Computed values

With r²SCAN, we obtain for YSnN2 (R-3m) (remark: without LO-TO splitting) a top zone-centre optical mode of 453 1/cm.

Calculations on MgZrIrGa (F-43m) with r²SCAN (remark: without LO-TO splitting) yield a top zone-centre optical mode of 313 1/cm.

Calculations on ordered Al₀.₅Ga₀.₅S (Cm) with r2SCAN+D3(BJ) (remark: without LO-TO splitting) yield a top zone-centre optical mode of 481 1/cm.

With r²SCAN, we obtain for Au3GaBi2 (I4/mmm) (on the lattice of Au3SnBi2) (remark: without LO-TO splitting) a top zone-centre optical mode of 156 1/cm.